Sr2AuBi2 (C2/m) by r2SCAN+rVV10 -> nearest neighbours (Au–Bi) 2.86 Å, nearest neighbours (Sr–Bi) 3.36 Å
Fr2S2 (Immm) by r2SCAN+rVV10 -> nearest neighbours (S–S) 2.11 Å, nearest neighbours (Fr–S) 3.53 Å
In3Ga4Sn (Pmmn) by DFT (r2SCAN) -> nearest neighbours (Ga–Ga) 2.57 Å, nearest neighbours (In–Ga) 2.90 Å, nearest neighbours (Ga–Sn) 2.96 Å
Sr2Ga2Sn3 (C2/m) by DFT (r2SCAN) -> nearest neighbours (Ga–Ga) 2.60 Å, nearest neighbours (Ga–Sn) 2.78 Å, nearest neighbours (Sr–Ga) 3.35 Å
Sc(OH)Br2·5H2O (P-1) by r2SCAN+rVV10 -> nearest neighbours (O–H) 0.97 Å, nearest neighbours (Sc–O) 2.06 Å, nearest neighbours (H–Br) 2.24 Å
BaMgNiF7 (P21/c) by r2SCAN+U -> nearest neighbours (Ni–F) 1.76 Å, nearest neighbours (Mg–F) 1.89 Å, nearest neighbours (Ba–F) 2.58 Å
Mg4InGa2 (R-3m) by DFT (r2SCAN) -> nearest neighbours (Mg–Ga) 2.77 Å, nearest neighbours (Mg–In) 2.99 Å
La6Y5Mg (Immm) by DFT (r2SCAN) -> nearest neighbours (La–Mg) 3.55 Å, nearest neighbours (La–Y) 3.57 Å
CsRb(BH4)2 (R-3m) by DFT (r2SCAN) -> nearest neighbours (B–H) 1.23 Å, nearest neighbours (Rb–H) 2.97 Å, nearest neighbours (Cs–H) 3.07 Å
NiRhIr (I4mm) by DFT (r2SCAN) -> nearest neighbours (Ni–Ir) 2.56 Å, nearest neighbours (Ni–Rh) 2.60 Å
La2MgRh3Ga4 (P-4m2) by DFT (r2SCAN) -> nearest neighbours (Rh–Ga) 2.53 Å, nearest neighbours (Mg–Ga) 2.63 Å, nearest neighbours (La–Rh) 3.18 Å
Rb2CdThS4 (P2/m) by r2SCAN+rVV10 -> nearest neighbours (Cd–S) 2.77 Å, nearest neighbours (Th–S) 2.78 Å, nearest neighbours (Rb–S) 3.25 Å
SrRuPH (P4/nmm) by DFT (r2SCAN) -> nearest neighbours (Ru–P) 2.32 Å, nearest neighbours (Sr–H) 2.44 Å
La5Y (P4/mmm) by DFT (r2SCAN) -> nearest neighbours (La–La) 3.75 Å, nearest neighbours (La–Y) 3.75 Å
Ni12ZnSn3 (P4/mmm) by DFT (r2SCAN) -> nearest neighbours (Ni–Ni) 2.48 Å, nearest neighbours (Ni–Zn) 2.48 Å, nearest neighbours (Ni–Sn) 2.59 Å
La4PdZn3 (P4/mmm) by DFT (r2SCAN) -> nearest neighbours (La–Pd) 3.18 Å, nearest neighbours (La–Zn) 3.23 Å
NH4SnBr3 (R3) by r2SCAN+rVV10 -> nearest neighbours (N–H) 1.03 Å, nearest neighbours (H–Br) 2.43 Å, nearest neighbours (Sn–Br) 2.75 Å
Y4PtSe3 (I4/mmm) by DFT (r2SCAN) -> nearest neighbours (Y–Pt) 2.78 Å, nearest neighbours (Y–Se) 2.89 Å
BaInSn (P3m1) by DFT (r2SCAN) -> nearest neighbours (In–Sn) 2.88 Å, nearest neighbours (Ba–In) 3.60 Å
EuIn2Sn (P4/mmm) by DFT (r2SCAN) -> nearest neighbours (Eu–Sn) 3.29 Å, nearest neighbours (In–In) 3.29 Å
BaNiPdGe2 (I-4m2) by DFT (r2SCAN) -> nearest neighbours (Ni–Ge) 2.43 Å, nearest neighbours (Pd–Ge) 2.43 Å, nearest neighbours (Ba–Ge) 3.53 Å
Ba2MgAl2As4 (C2/m) by r2SCAN+rVV10 -> nearest neighbours (Al–As) 2.39 Å, nearest neighbours (Mg–As) 2.77 Å, nearest neighbours (Ba–As) 3.34 Å
Sc2TiCo2 (C2/c) by DFT (r2SCAN) -> nearest neighbours (Co–Co) 2.26 Å, nearest neighbours (Ti–Co) 2.37 Å, nearest neighbours (Sc–Co) 2.74 Å
KMnInBr4 (P21/m) by r2SCAN+U+rVV10 -> nearest neighbours (Mn–Br) 2.49 Å, nearest neighbours (In–Br) 3.25 Å, nearest neighbours (K–Br) 3.27 Å
Ru2TaIn (P4/mmm) by DFT (r2SCAN) -> nearest neighbours (Ru–Ta) 2.69 Å, nearest neighbours (Ru–In) 2.82 Å
Ba5AsI5 (C2/m) by r2SCAN+rVV10 -> nearest neighbours (Ba–As) 3.16 Å, nearest neighbours (Ba–I) 3.43 Å
C22H28MgN2O10 (P-1) by r2SCAN+rVV10 -> nearest neighbours (H–O) 0.98 Å, nearest neighbours (H–C) 1.08 Å, nearest neighbours (C–O) 1.26 Å, nearest neighbours (N–C) 1.33 Å, nearest neighbours (C–C) 1.37 Å, nearest neighbours (Mg–O) 2.02 Å
GdTa3O9 (P-1) by DFT (r2SCAN) -> nearest neighbours (Ta–O) 1.88 Å, nearest neighbours (Gd–O) 2.31 Å
CsKSnF6 (P312) by DFT (r2SCAN) -> nearest neighbours (Sn–F) 1.98 Å, nearest neighbours (K–F) 2.63 Å, nearest neighbours (Cs–F) 3.03 Å
Hf3Co2 (Immm) by DFT (r2SCAN) -> nearest neighbours (Co–Co) 2.39 Å, nearest neighbours (Hf–Co) 2.50 Å
C16H14BrNO4 (P21) by r2SCAN+rVV10 -> nearest neighbours (C–H) 1.08 Å, nearest neighbours (C–O) 1.21 Å, nearest neighbours (C–C) 1.33 Å, nearest neighbours (C–N) 1.36 Å, nearest neighbours (C–Br) 1.88 Å
BaCuUS4 (P21/m) by DFT (r2SCAN) -> nearest neighbours (Cu–S) 2.24 Å, nearest neighbours (U–S) 2.70 Å, nearest neighbours (Ba–S) 3.10 Å